DFT results

ordered In$_{0.5}$Ga$_{1.5}$Se$_3$ (Pc, monoclinic)
functional: r2SCAN+rVV10
crystallographic density D$_x$: 5.17 g cm⁻³
formation energy with respect to competing phases: 9 meV per atom
E$_{coh}$: 3.48 eV atom⁻¹

Sn$_2$GeO$_4$ (Cc, monoclinic)
functional: r2SCAN+rVV10
crystallographic density D$_x$: 5.43 g cm⁻³
formation energy with respect to competing phases: 163 meV per atom
E$_{coh}$: 4.71 eV atom⁻¹

TaC$_2$O$_6$ (P1, triclinic)
functional: r2SCAN+rVV10
crystallographic density D$_x$: 3.87 g cm⁻³
formation energy with respect to competing phases: 77 meV per atom
E$_{coh}$: 6.49 eV atom⁻¹

Cu$_3$GaO$_6$ (Pna2$_1$, orthorhombic)
functional: DFT (r2SCAN)
crystallographic density D$_x$: 6.00 g cm⁻³
E$_{coh}$: 4.05 eV atom⁻¹

Ti$_2$O$_3$ (dititanium trioxide) (P2$_1$, monoclinic)
functional: r2SCAN+U
crystallographic density D$_x$: 4.27 g cm⁻³
formation energy with respect to competing phases: 89 meV per atom
measured: Ti2O3 (α-Al2O3 type, R-3c): density = 4.578 g/cm³ (300 K, X-ray density)

PtAlCrSe$_4$ (P2/m, monoclinic)
functional: r2SCAN+rVV10
crystallographic density D$_x$: 6.42 g cm⁻³
formation energy with respect to competing phases: 56 meV per atom
E$_{coh}$: 4.22 eV atom⁻¹
density of states at the Fermi energy: 0.17 per eV per atom

Bi$_2$SO$_5$ (P$\bar{1}$, triclinic)
functional: r2SCAN+rVV10
crystallographic density D$_x$: 7.96 g cm⁻³
formation energy with respect to competing phases: 7 meV per atom
E$_{coh}$: 4.28 eV atom⁻¹

Ni$_3$CdZn$_4$ (I$\bar{4}$2m, tetragonal)
functional: r2SCAN+rVV10
crystallographic density D$_x$: 8.19 g cm⁻³
formation energy with respect to competing phases: 448 meV per atom
E$_{coh}$: 2.61 eV atom⁻¹
density of states at the Fermi energy: 0.40 per eV per atom